DFT results

We ran HSEsol+SOC on intermetallic HfPd$_2$In (#123) (+1.6% biaxial strain in the (001) plane) and found that its mean atomic volume is 17.9 A^3/atom.
We ran MACE-MPA-0 (machine-learned potential) on intermetallic Co$_7$In (#225) (at 5 GPa) and found that its mean atomic volume is 11.9 A^3/atom.